| formula | symmetry | case | theory | remark | result |
|---|---|---|---|---|---|
| bare GaN (10$\bar{1}$0) substrate | - | Cl atom (in Cl2MoO2; bonded to Mo, and to Ga of the surface) of reacted MoO2Cl2 (split into ClMoO2 (on Ga and N) and Cl (on Ga)), coverage 1.01 per nm² | HSE06 ΔSCF on r2SCAN+rVV10 geometries | not checked against measurements; other products may be lower | Cl 2p3/2 CLS vs. Mo-bonded Cl in gas-phase MoO$_{2}$Cl$_{2}$ -2.69 eV |
| α-cristobalite SiO$_{2}$(101) surface with 4.9 single silanol groups per nm² | - | C atom (in C9H22N3, which has no bond to the surface; bonded to H, N and 2 C; one of 2 alike) of reacted N,N'-diisopropyl-N'',N''-dimethylguanidine (turned into C9H22N3 (with H from the slab, with no bond to the surface)), coverage 0.61 per nm² | r2SCAN on r2SCAN+rVV10 geometries | other products may be lower | Bader charge on C in the ground state 0.40 e; q$_{Bader}$(C) with the core hole (hole charge included) -0.72 e; Bader electron gain ΔN of the adsorbate in response to core ionization (overestimates the transferred charge) 0.07; range of initial-state C 1s core-level shifts among like atoms (max − min) 0.24 eV |
| wurtzite BeO doped with 25% Mg on the cation sites | - | stress-free, one quasi-random Be36Mg12O48 cell, single domain | PBEsol | not checked against measurements | e33 piezoelectric coefficient 1.32 C/m²; e31 piezoelectric coefficient -0.55 C/m²; e15 piezoelectric coefficient -0.23 C/m²; clamped-film piezoelectric coefficient e$_{31}$,f -1.06 C/m² |
| (CH$_{3}$)$_{3}$CNH$_{2}$* → CH$_{3}$C(CH$_{3}$)CH$_{3}$* + NH$_{2}$* on TaN(10$\bar{1}$1) (ε phase, N-term.) | - | - | harmonic transition-state theory on rev-vdW-DF2 | this method missed its lab check on barriers; further bonds break past the saddle | log10 k$_{fwd}$ (s⁻¹) at 200 °C 2.8; log10 k$_{fwd}$ (s⁻¹) at 300 °C 4.7; log10 k$_{fwd}$ (s⁻¹) at 400 °C 6.1; log10 of the reverse rate coefficient in s⁻¹ per surface site at 300 °C, for unit coverages of the reacting species -4.4; log10 of the probability of reaction per surface impingement from the gas at 300 °C 0.0 |
| AlCl3 adsorbed on hydroxylated wurtzite ZnO(0001) with 5.6 bridging OH per nm² | - | coverage 0.92 per nm², intact | RPA@PBEsol//r2SCAN+rVV10 | not checked against measurements; partly dissociated, with a bond stretched by over 18%; the slab has an unscreened polarization field; counts from the monomer, though the vapour can be largely dimers; at best metastable, as a reacted form is lower in r2SCAN+rVV10; a bond of the surface opens | adsorption energy, negative when adsorption is favourable -3.65 eV |
| reduced-density amorphous InGaZnO$_{4}$ (ρ = 4.75 g cm⁻³) | - | Zn atom (bonded to 4 O; 3.26 Å from the defect) at an O vacancy (charge 0; the missing O was bonded to 2 In, 1 Ga and 1 Zn; nearest metals Ga at 2.0 Å, Zn at 2.5 Å, In at 2.6 Å, In at 2.9 Å and Zn at 3.3 Å) | LAK on r2SCAN geometries | such values missed their lab check; a learned potential made the glass | ⁶⁷Zn quadrupolar coupling constant C_Q 22.1 MHz |
| the gas-phase dissociative electron attachment e⁻ + InMeEt → InMe + C2H5⁻ | - | - | B2GP-PLYP-D3(BJ)//ωB97X-D3(BJ) | not checked against measurements | 0 K thermochemical limit for the reaction 1.16 eV |
| I in place of one Nb atom 2.2 Å below the Nb(110) surface | - | - | BEEF-vdW on rescaled rev-vdW-DF2 geometries | the same calculation in rev-vdW-DF2 missed its lab check on pure metals | energy to replace one niobium atom with iodine, referred to gaseous HI less half a molecule of H$_{2}$ and to solid niobium 1.86 eV; energy change on moving the impurity to this site from an equivalent site 4.6 Å below the surface 0.62 eV |
| vacancy-compensated La-doped Pca2₁ HfO$_{2}$, La on 12.5% of cation sites and vacancies on 3.12% of O sites | - | stress-free, one quasi-random Hf28La4O62 cell | r2SCAN+rVV10 | - | one third of the trace of the static dielectric tensor at fixed strain 23.7; static relative permittivity ε$_{r}$ along the long axis a at constant strain 22.3; static dielectric constant along b at fixed strain 23.7; static dielectric constant along the polar c axis at fixed strain 24.9 |
| reaction [Cu(C$_{2}$H$_{6}$O$_{7}$P$_{2}$)(H$_{2}$O)$_{3}$] + H$_{2}$O ⇌ [Cu(C$_{2}$H$_{5}$O$_{7}$P$_{2}$)(H$_{2}$O)$_{4}$]⁻ + H⁺ in aqueous solution | - | ligand, in any protonation state: 1-hydroxyethane-1,1-diphosphonate | r2SCAN-D4/SMD//B3LYP-D4 with 12 explicit outer waters | the same calculation in ωB97M-V/SMD missed its lab check; the method's mean absolute error on like measurements is 2.6 log units | ionisation constant pKa at 25 °C 3.6 |
| the gas-phase ion-pair formation e⁻ + BBr2I → BBr2⁺ + I⁻ + e⁻ | - | - | ωB97M-V//ωB97X-D3(BJ) | not checked against measurements | 0 K thermochemical limit for the reaction 7.47 eV |
| polar o-Hf$_{0.5}$Zr$_{0.5}$O$_{2}$ co-doped on the cation sublattice with In (6.25%) and Ta (6.25%) | - | stress-free, one quasi-random Hf14Zr14In2Ta2O64 cell | r2SCAN+rVV10 | - | ECN of In 6.5; mean interatomic distance from In to its bonded neighbors 2.192 Å; ECN of Hf 6.7; mean interatomic distance from Hf to its bonded neighbors 2.131 Å; ECN of Zr 6.7; mean interatomic distance from Zr to its bonded neighbors 2.145 Å |
| amorphous indium zinc oxide with an atomic In:Zn ratio of 1:5 | - | Zn atom (bonded to 4 O; 3.66 Å from the defect) at an O vacancy holding one H (charge +1; as H on metal; the missing O was bonded to 4 Zn; nearest metals Zn at 2.0 Å, Zn at 2.1 Å, Zn at 2.2 Å, Zn at 2.6 Å and Zn at 3.6 Å) | HSE06 on r2SCAN geometries | such values missed their lab check; a learned potential made the glass; includes a lasting rearrangement of the glass | ⁶⁷Zn quadrupolar coupling constant C_Q 24.3 MHz |
| Os$_{2}$Al$_{3}$-type Ru$_{2}$Al$_{3}$(110) with one C adatom per surface cell | - | 155 Å² surface cell | r2SCAN | not checked against measurements | share of surface-reflected electrons that conserve k∥ 0.72; interband reflection fraction for electrons 0.38 |
| pseudomorphic zirconium on a bare TiC (100) surface | - | 3 monolayers | r2SCAN+rVV10 | - | E$_{vac}$ − E$_{F}$ 4.11 eV; minimum first-layer–substrate C distance 2.30 Å; Bader charge per atom in the first layer 0.33 e; size of the outermost atomic layer's Hirshfeld spin moment, per atom 0.60 μB; E$_{d}$ − E$_{F}$ of the surface layer 1.53 eV |
| rutile TiO$_{2}$ with 1 Ti replaced by Hf in a supercell of 8 formula units | - | (101) film clamped to the lattice of SnO2, space group P1 | r2SCAN+rVV10 | not checked against measurements; for one orientation of the dopants | ECoN(Hf) 6; largest hafnium shift from the ideal position 0.03 Å; largest oxygen shift from the ideal position 0.14 Å |
| bulk polar orthorhombic (Pca21) ZrO2 | - | - | r2SCAN on r2SCAN+rVV10 geometries | not checked against measurements | relative energy with the bulk monoclinic (P21/c) phase set to zero 50.0 meV per cation |
| zero-bias MIM junction of FE Hf$_{0.5}$Zr$_{0.5}$O$_{2}$(001) (Pca2_1) with Mo(110) on both sides | - | 8 cation planes thick, ordered alloy, bcc Mo strained to fit the film, abrupt single-domain model, polarization counted from cubic fluorite, with 1/6 O removed for each outermost cation at its top interface, polarized toward the top interface | r2SCAN+rVV10 | not checked against measurements | out-of-plane internal field E$_{int}$ in the film (positive if parallel to the polarization) -0.8 MV/cm |
| gaseous SnH2Cl2 | - | name: dichlorodihydridotin | ωB97X-D3(BJ) | - | ZPE 0.453 eV; min. harmonic vib. freq. 117 cm^-1; highest normal-mode frequency (harmonic) 2044 cm^-1 |
| the gas-phase dissociative electron attachment e⁻ + GaH3(C2H4) → GaH2(C2H4) + H⁻ | - | - | ωB97M-V//ωB97X-D3(BJ) | not checked against measurements | 0 K thermochemical limit for the reaction 2.23 eV |
| Cu | Fm$\bar{3}$m, cubic | interstitial-substitutional B-F pair (F on the Cu site), 108-site supercell, 1.42 Å apart, sharing no host neighbours, B beside 4 Cu | r2SCAN | - | off-center displacement of F 0.52 Å |
| Nb3 Se4 | P6$_{3}$/m, hexagonal | r2SCAN structure | r2SCAN | - | areal ballistic conductance for transport normal to the (0001) plane 0.299 ×10¹⁵ S/m²; areal ballistic conductance for transport normal to the (10$\bar{1}$0) plane 0.0529 ×10¹⁵ S/m²; areal ballistic conductance for transport normal to the (11$\bar{2}$0) plane 0.0522 ×10¹⁵ S/m²; areal ballistic conductance for transport normal to the (10$\bar{1}$1) plane 0.279 ×10¹⁵ S/m² |
| amorphous Si$_{3}$N$_{4}$ with surface densities of 4.3 NH$_{2}$ and 4.3 NH per nm² | - | MoO2Cl2 adsorbed on a full inhibitor layer of butyltrihydroxysilane (bound by Si(nBu)(OH)3 + NH2* → SiC4H11O3* + NH3; 3.4 per nm²), 1.16 nm² cell, gas at 10 Pa | transition-state theory on rev-vdW-DF2//r2SCAN+rVV10 | not checked against measurements; one patch of a glass that a learned potential made; the slab has a lower form; with estimated vibrations | log₁₀ of the equilibrium fractional surface coverage of the undissociated molecule at 400 °C, reactions excluded -11.4 |
| dissociation of adsorbed CH$_{3}$C(O)O into adsorbed CH$_{2}$C(O)O and H on Mo(111) | - | - | r2SCAN+rVV10//rev-vdW-DF2 | the same calculation in rev-vdW-DF2 missed its lab check | transition-state energy relative to the adsorbed reactant 0.89 eV |
| gaseous SnBr4⁻ | - | doublet, anion of: tin tetrabromide | ωB97X-D3(BJ) | - | stockholder (Hirshfeld) charge on Sn 0.29 e; minimum Hirshfeld charge on a single Br atom -0.35 e; highest net charge on an individual bromine atom from Hirshfeld population analysis -0.29 e; integrated spin density on the Sn atom (Hirshfeld partitioning) 0.32; lowest Hirshfeld spin population (N$_{α}$ − N$_{β}$) on one Br atom 0.10; highest Br Hirshfeld spin population 0.24 |
| vacant O site near the interface of orthorhombic-phase Hf$_{0.5}$Zr$_{0.5}$O$_{2}$(100) on amorphous SiO$_{2}$ | - | 0.3 Å into the orthorhombic Hf0.5Zr0.5O2 from interface 2, at a site bonded to 1 Hf + 1 Si + 1 Zr | HSE06 | one site in one model; this method missed its lab check | -1/-2 CTL referenced to the VBM of amorphous SiO$_{2}$ 5.89 eV; (-1/-2) charge transition level below the CBM of amorphous SiO$_{2}$ 1.58 eV |
| isolated neutral Se–Cd atom pair | - | lowest electronic state found, relative to the separate atoms | scalar-relativistic LDA | not checked against measurements | pair potential V(r) at r = 2.2 Å -1.606 eV; pair potential V(r) at r = 2.4 Å -1.658 eV |
| polar orthorhombic (Pca21) ZrO2 with Sr on 3.12% of the cation sites and compensating vacancies on 1.56% of the O sites | - | (001) film at -3% biaxial strain, one quasi-random Zr31SrO63 cell, single domain, axis 1 the long one and 3 along the polarization as counted from fluorite | r2SCAN | not checked against measurements; functionals disagree widely | out-of-plane d$_{33}$,f of a substrate-clamped film -1.14 pm/V |
| CHOH on Ir(111) with 11.6 preadsorbed F atoms per nm² | - | 1.03 nm² cell | rev-vdW-DF2 | this method missed its lab check on clean surfaces | formation energy referenced to gas-phase CH$_{4}$, H$_{2}$O and H$_{2}$ 0.02 eV; adsorption energy relative to that on the clean surface (positive = destabilized) -0.91 eV |
| the gas-phase dissociation CrMe2 → CrMe + CH3 | - | - | CCSD(T)//ωB97X-D3(BJ) | not checked against measurements | BDE(0 K) 2.10 eV |
| one bromine atom replacing silicon 2.1 Å into CsCl-type RuSi from the (110) facet terminated by ruthenium and silicon | - | - | BEEF-vdW on rescaled rev-vdW-DF2 geometries | the same calculation in rev-vdW-DF2 missed its lab check on pure metals | energy to replace one silicon atom with bromine, referred to gaseous HBr less half a molecule of H$_{2}$ and to solid silicon 5.02 eV; energy change on moving the impurity to this site from an equivalent site 4.2 Å below the surface -0.17 eV |
| Si2 W1 | I4/mmm, tetragonal | boron atoms randomly occupying silicon lattice sites, 12.2 per 100 lattice sites, or 18% of the Si sites | PBEsol | - | RMS atomic displacement from lattice sites 0.09 Å; largest principal strain against the perfect crystal at equal volume (in any cell, uncertain by up to 2 points) 1.3 % |